Simulation summary

formula	space group	functional	result
bismuth copper iridium oxide BiCuIrO6	Pc, no. 7	r²SCAN+U	electrons per atom (filled shells, Ir 5d) 6.2; band centre from the valence band top (filled shells, Ir 5d) -4.30 eV; electrons per atom (filled shells, O 2p) 4.9; band centre from the valence band top (filled shells, O 2p) -3.50 eV
rubidium carbide RbC8	Fddd, no. 70	r2SCAN	electrons per atom (filled shells, Rb 4p) 6.0; band centre from the Fermi level (filled shells, Rb 4p) -13.62 eV; electrons per atom (filled shells, C 2p) 2.9; band centre from the Fermi level (filled shells, C 2p) -7.97 eV